Crystal; Theory; Remark; Rate per path of descending the step by a hop (25 °C) [s⁻¹]; Rate per path of descending the step by a hop (100 °C) [s⁻¹]; Rate per path of descending the step by a hop (250 °C) [s⁻¹]; Rate per path of descending the step by a hop (400 °C) [s⁻¹]
one adsorbed Al atom at a B-type step (triangular microfacet) of Al(111) with an alternating Al–Ag step edge; transition-state theory on PBEsol with r²SCAN+rVV10's prefactor; "the same calculation in r2SCAN+rVV10 missed its lab check on barriers; the adatom is metastable, as it's lower once it enters or rearranges the surface; the added element's arrangement is assumed"; 3.8e+06; 5.5e+07; 1.2e+09; 6.3e+09
a single Pd adatom at an A step (with a square microfacet) of Cu(111); transition-state theory on RPBE with r²SCAN+rVV10's prefactor; the same calculation in r2SCAN+rVV10 missed its lab check on barriers; 7.3; 1400; 590000; 1.6e+07
lone In adatom on stepped Pd(111) at the B step (triangular microfacet); transition-state theory on PBEsol; "the same calculation in r2SCAN+rVV10 missed its lab check on barriers; the program warned about an electronic state"; 160000; 4e+06; 1.6e+08; 1.2e+09
lone Mg adatom on stepped Hf(0001) at the B step (triangular microfacet); transition-state theory on r²SCAN+rVV10 with PBEsol's prefactor; "this method missed its lab check on barriers; the slab's magnetism may be an artefact"; 0.070; 39; 53000; 2.9e+06